With r²SCAN, we obtain for Zr3CTe (Cmcm) a colour CIELAB (L*) of 75, a colour CIELAB (a*) of 3, a colour CIELAB (b*) of 8 and a colour CIELAB (C*) of 8.
Calculations on LaNiAsN (P4/nmm, No. 129) with r²SCAN yield a colour CIELAB (L*) of 62, a colour CIELAB (a*) of 2, a colour CIELAB (b*) of -6 and a colour CIELAB (C*) of 6.